Simulation summary

crystal & space group & case & functional & result \\
\hline
Cu4In3Sn & Pmm2 & - & OFR2 & density of states N(E) averaged over approximately EF ± 0.4 eV 0.319 states/eV per atom \\
MnRhAsO & P4/nmm & neutral Rh vacancy, 32-atom cell & BEEF-vdW & density of states N(E) averaged over approximately EF ± 0.4 eV 0.337 states/eV per atom; M_tot per cell 0.001 Bohr magnetons; maximum spin magnetic moment on a single atom 4.194 Bohr magnetons \\
monoclinic Al4NiSc & P2_1/m & Hg incorporated on the Al sublattice (Hg_Al) (4-fold site), 1 in 16 & hybrid DFT (HSE06) & density of states N(E) averaged over approximately EF ± 0.4 eV 0.263 states/eV per atom \\
tetragonal AlGaIr4Fe2 & P4/mmm & neutral Fe on the Al site (Fe_Al), 32-atom cell & DFT-PBEsol & density of states N(E) averaged over approximately EF ± 0.4 eV 0.733 states/eV per atom; spin polarization near the Fermi level -47.37 %; M_tot per cell 37.16 Bohr magnetons; maximum spin magnetic moment on a single atom 3.142 Bohr magnetons \\
tetragonal AuSc2Mg & P4/mmm & neutral Mg on the Au site (Mg_Au), 32-atom cell & r²SCAN+D3(BJ) & density of states N(E) averaged over approximately EF ± 0.4 eV 0.625 states/eV per atom \\
trigonal W3Hf3C4Si2 & P3m1 & Nb incorporated on the Hf sublattice (Nb_Hf) (site 2 of 3), 16.7% Nb & MS-B86bl & density of states N(E) averaged over approximately EF ± 0.4 eV 0.412 states/eV per atom \\
rhombohedral AlAu6MgBa2 & R-3m & - & PBEsol+U & density of states N(E) averaged over approximately EF ± 0.4 eV 0.408 states/eV per atom \\
trigonal Al9CuNi2Pt3 & P3m1 & - & DFT (r2SCAN) & density of states N(E) averaged over approximately EF ± 0.4 eV 0.194 states/eV per atom \\